Simulation summary

Compound  Space group  System  Method  Work function [eV]
tetragonal Sc₂AgGa₂  P4/mbm, tetragonal  (100) surface plane, 6.7 Å film  optB88-vdW  3.33